rutile MoO2 (P42/mnm); r2SCAN+U+rVV10; density 6.17 g/cm³; energy above competing phases -99 meV/atom; states at Fermi level 0.10 per eV per atom; vs expt.: MoO2 (distorted rutile, P21/c): density 6.47 g/cm³